Simulation summary

| Formula | experiment | Theory | Remark | Result |
|---|---|---|---|---|
| LaOF(100) (P4/nmm)/FeCo(110) (Pm-3m) interface | - | r²SCAN+rVV10 | this method missed its lab check | out-of-plane electronic dielectric constant of the film 3.55 |
| Zr-terminated ZrB2(0001) (aluminium diboride type) covered by La(111) | - | r²SCAN+rVV10 | - | reversible work per unit area to separate the interface into two free surfaces 2.69 J m⁻²; work of adhesion (capped at twice the metal surface energy) 1.70 J m⁻²; θc 0 ° |
| a-La0.9Al0.1O1.5 in contact with GaN | - | r²SCAN with hybrid band edges | a learned potential made the glass | hole barrier height 0.322 eV |
| In0.0625Al0.25Ga0.6875N/In0.125Al0.75Ga0.125N heterojunction, (0001) orientation, at the in-plane lattice constant of AlN | - | HSE06+SOC | - | band offset CBM(In0.125Al0.75Ga0.125N) − CBM(In0.0625Al0.25Ga0.6875N) 0.368 eV; computed band gap of In0.0625Al0.25Ga0.6875N 3.553 eV; computed band gap of In0.125Al0.75Ga0.125N 4.123 eV |
| TiN(001) on GaN(11−20) (wurtzite structure) | TiN on GaN: Schottky barrier for electrons = 0.61 eV | r²SCAN+rVV10 with HSE06 band edges | - | electron barrier height 0.79 eV |
| Pd2Ge(10-10) (P-62m)/SrMg2N2(10-11) (P-3m1) | - | r²SCAN+rVV10 with HSE06 band edges | this method failed a lab check: a barrier's change between two metals on one substrate | electron barrier height 1.62 eV; hole barrier height 1.33 eV |
| AuCu3/c-BN(110) Schottky junction | - | DFT (r2SCAN) | - | interface energy per unit area 3.82 J m⁻² |
| CdS(110) (F-43m)/SnF3(100) (Fm-3m) | - | r²SCAN+rVV10 with HSE06 band edges | - | band offset VBM(CdS) − VBM(SnF3) 1.14 eV; band offset CBM(CdS) − CBM(SnF3) -0.72 eV |
| WP2(010) (Cmc21)/BiTaO4(110) (Pnna) | - | r²SCAN+rVV10 with HSE06 band edges | this method failed a lab check: a barrier's change between two metals on one substrate | electron barrier height 0.66 eV; hole barrier height 3.55 eV |
| YVO4(110) (zircon type) covered by Ru(0001) | - | r²SCAN+rVV10 | this method failed a lab check: a work of adhesion's change between two substrates | reversible work per unit area to separate the interface into two free surfaces 1.13 J m⁻²; work of adhesion (capped at twice the metal surface energy) 1.13 J m⁻²; θc 131 ° |
| HfSiO4(100) (zircon type) covered by Rh(001) | - | r²SCAN+rVV10 | - | interface distance d_int 1.92 angstrom |
| Mg0.125Zn0.875O/Mg0.25Zn0.75O heterojunction, (0001) orientation, at the in-plane lattice constant of ZnO | - | HSE06+SOC | this method failed a lab check: barrier for holes | band offset VBM(Mg0.125Zn0.875O) − VBM(Mg0.25Zn0.75O) 0.115 eV |